- cubic perovskite cesium calcium chloride in Pm-3m, no. 221: r²SCAN+rVV10 hole self-trapping energy 0.97 eV, depth of the self-trapped hole's level 2.83 eV